With HSE06, we obtain for AsNb2P7Ta2 (space group P1) (remark: doubtful: it includes the strain energy of another functional's geometry) an enthalpy of mixing ΔH_mix from the Cm end members TaNbAs4 and TaNbP4 of 6.298 meV atom⁻¹.